{"formula": "NbTi₂B₄", "sg": "Imm2", "xc": "the RPA on formation and cohesion (on r²SCAN's orbitals)", "cohesive energy by the RPA [eV per atom]": 6.44}